First-principles data

| formula | space group | functional | remark | magnetization M [μ_B/atom] |
|---|---|---|---|---|
| YTa$_{2}$O$_{6}$ | Pmn2$_{1}$, no. 31 | DFT-r2SCAN | - | 0.00 |
| orthorhombic CsPbCl$_{3}$ | Pnma, no. 62 | DFT-r2SCAN | - | 0.00 |
| LaRuBN | P4/nmm, no. 129 | DFT-r2SCAN | - | 0.00 |
| Ho$_{3}$ScAs$_{4}$ | Pm-3m, no. 221 | DFT-r2SCAN | 4f moments left out | 0.00 |